Crystal & Symmetry & Case & Functional & Remark & Result \\
\hline
interstitial Zn impurity in hydrogenated silicon nitride dielectric (amorphous SiN:H, [H] = 20 at.%) & - & mean over cells' lowest sites & HSE06 on r2SCAN geometries & not checked against measurements; the glass is a bond-switching model; the guest binds to a flaw of the glass in some cells & (0/+2) CTL above the VBM 2.14 eV \\
threefold-coordinated C atom with one dangling bond and three Si neighbours, near the interface between Al2O3 and 4H-SiC(0001) & - & 0.9 Å into the 4H-SiC from interface 2, the C face, (000-1), of 4H-SiC against Al2O3, total charge 0, reaction: C• + H2 → C-H + H & r2SCAN + harmonic transition-state theory & one path at one site in one model; the released atom ends up bonded, not free; the products have a lower arrangement; only H's modes are counted; no tunnelling; the same calculation in HSE06 missed its lab check & kH/kD for the reverse reaction at 125 °C 2.4; kH/kD for the reverse reaction at 400 °C 1.8 \\
AuAl & P21/m & gold on the aluminum site (Au_Al), the 2e Al site whose nearest neighbor is Au at 2.59 Å, cell with β = 92° & RPBE + dilute-defect thermodynamics & not checked against measurements & effective defect formation energy in the stoichiometric compound at low temperature 1.03 eV \\
(0001) surface of β-Si3N4 with NH2 and NH coverages of 6.0 and 6.0 nm⁻² & - & Si atom (in Cl5Si2; bonded to 2 Cl and Si, and to N of the surface) of the adsorbed product of the step N-H* + Si2Cl6 → N-Si(SiCl3)Cl2* + HCl (SiCl3 = trichlorosilyl), coverage 0.67 per nm² & r2SCAN ΔSCF on r2SCAN+rVV10 geometries & not checked against measurements; the product may have lower forms & Si 2p3/2 core-level shift with respect to Si bound to 3 Cl and another Si in gaseous Si2Cl6 -2.58 eV; initial-state Si 2p3/2 CLS vs. Si with 3 Cl and one Si as nearest neighbors in Si2Cl6 vapor -1.61 eV; Si 2p3/2 BE shift due to final-state effects (ref. Si bound to 3 Cl and Si in Si2Cl6 vapour) -0.97 eV \\
gas-phase reaction HF + Si(OH)3(Si(OH)3) → SiH(OH)3 + SiF(OH)3 & - & second reactant: a molecular model of an oxygen vacancy, which is an Si-Si bond; surface modeled: silica & CCSD(T)//ωB97X-D3(BJ) & not checked against measurements & ΔH‡(298 K) relative to separated reactants on the singlet surface 115.5 kJ/mol \\
interstitial Ru in a-C:H (36 at.% H) & - & charge -1, mean over cells' lowest sites & r²SCAN & this method missed its lab check; the glass is a bond-switching model & distance from Ru to its nearest neighbor 1.84 Å \\
gaseous AuMe(CO)⁺ & - & doublet, cation of: carbonyl(methyl)gold & ωB97X-D3(BJ) & - & smallest gold–carbon internuclear separation (central atom to ligand) 2.041 Å; max. central atom-ligand distance d(Au-C) 2.142 Å; C–Au–C angle 180 deg \\
one Sn atom on defect-free freestanding single-layer 1H-WS2 & - & - & RPBE on r2SCAN+rVV10 geometries & not checked against measurements; assumes that the spin changes freely & barrier to cross the sheet from its landing position 7.71 eV \\